DFT results

Crystal; Symmetry; System; Method; Remark; Result
Ag4TiGe3Te8; R-3m; (01-12) surface; r2SCAN; -; E_surf 0.23 J m⁻²
La2SnSe; R-3m; -; r2SCAN; -; "density 6.07 g/cc; formation energy ΔEcp relative to the most competing phases 33 meV atom⁻¹; E_coh 4.98 eV atom⁻¹; DOS at EF 0.27 per eV per atom"
Pt14ZnGe; R3m; (02-21) surface; r2SCAN; -; E_surf 1.65 J m⁻²
Hf3NiPt2 (113); Cmcm, orthorhombic; ISPIN = 1; r2SCAN; -; E_surf 1.77 J m⁻²
ZnUO4; P21/c, monoclinic; -; r2SCANh; -; calculated bandgap 3.05 eV
pyrochlore Y2Hf2O7; Fd-3m, cubic; -; HSE06; -; calculated bandgap 4.80 eV
CdIn4As4S; R3m; -; r2SCAN+rVV10; -; average volume per atom 27.6 Å3/atom
Li2UN2; P-3m1; -; r2SCAN+D4; the magnetic order is undecided; "maximum local moment m_max 1.57 Bohr magnetons; magnetisation μ0M 0.00 T; E(lowest non-FM order) − E(FM) -4 meV per magnetic atom"
CsRbGa2O(BO3)2; C2221, orthorhombic; -; r2SCAN; -; average volume per atom 18.5 Å3/atom
Mn10AlSi9N20; P1; -; r2SCAN; -; formation energy from the elements -1.01 eV atom⁻¹
Fe2RhPt2Al; P2/m, monoclinic; -; r2SCAN; -; "density 12.67 g/cc; formation energy ΔEcp relative to the most competing phases 43 meV atom⁻¹; E_coh 5.53 eV atom⁻¹; DOS at EF 0.31 per eV per atom"
Li2Sn2Te3; P-3m1, trigonal; -; r2SCAN; -; "shear modulus μ 21 GPa; E 52 GPa"
MoReB2 (110); I41md, tetragonal; -; r2SCAN; -; E_surf 1.81 J m⁻²
CaPdO2; P4/mmm, tetragonal; -; r2SCAN; -; formation energy from the elements -1.81 eV atom⁻¹
Li2PbGeTe4; I-42m, tetragonal; -; r2SCAN+rVV10; -; calculated bandgap 0.63 eV
In8Ge6BPO28; Cm; -; r2SCAN; -; calculated bandgap 2.44 eV